Simulation summary

With HSE06 on r2SCAN geometries, we obtain for an O atom (bonded to 4 Zn; 3.17 Å from the defect) at an O vacancy holding two H (charge 0; as two H on metals; the missing O was bonded to 1 Ga and 2 Zn; nearest metals Zn at 1.8 Å, Zn at 1.9 Å, Ga at 2.4 Å, Zn at 3.3 Å and Ga at 3.3 Å) in amorphous In-Ga-Zn oxide (In:Ga:Zn = 1:1:4) (remark: such values missed their lab check; a learned potential made the glass) a ¹⁷O quadrupolar coupling constant C_Q of 1.62 MHz.
With r2SCAN-D4//ωB97X-D3(BJ), we obtain for the loss of O⁻ from TaOF$_2$ on gas-phase electron attachment to leave neutral TaF$_2$ (remark: not checked against measurements; a ground state's spin is unsure) a 0 K thermochemical limit for the reaction of 6.64 eV.